CuScW2O8 (P2) by MACE-MPA-0 (machine-learned potential) -> bulk modulus 121 GPa
CuCdCrF$_6$ (P$\bar{3}$1c) by r²SCAN -> largest spin moment on one atom 2.960 μB
ordered Sn$_{0.75}$Si$_{0.25}$O$_2$ (C2/m) by r²SCAN -> shortest distance from Sn to its first shell of neighbours 1.999 Å, longest distance from Sn to its first shell of neighbours 2.099 Å
Si$_3$H, two-dimensional crystal by GGA-PBE -> calculated band gap 0.85 eV
InAsN$_2$ (P$\bar{4}$m2) by PET-OMAD-S (machine-learned potential) -> volume 14.5 Å³/atom
Ga$_2$AlP$_3$ (R3) by HSE06@PBE -> calculated smallest direct gap 2.236 eV
Ga$_2$AlAs$_3$ (Imm2), -0.8% axial strain in the [010] direction by HSE06@PBE -> calculated band gap 1.37 eV
AlBP$_2$ (P$\bar{3}$m1), at 1 gigapascals by r2SCAN+D4 -> density of states within about 0.2 eV of the Fermi level 0.282 states/eV per atom